low-density amorphous InGaZnO<sub>4</sub> (5.24 g/cm³), O atom (bonded to 1 In and 3 Zn; 3.55 Å from the defect) at an O vacancy (charge 0; the missing O was bonded to 2 In and 2 Zn; nearest metals In at 2.1 Å, In at 2.1 Å, Zn at 2.5 Å, Zn at 2.6 Å and Ga at 3.7 Å); DFT-r2SCAN (remark: not checked against measurements; a learned potential made the glass; includes a lasting rearrangement of the glass; with the core hole its sign may differ); initial-state O 1s binding energy relative to the average for oxygen in the defect-free film 0.38 eV; initial-state contribution to the O 1s binding energy shift, referenced to the same atom with no defect present -0.41 eV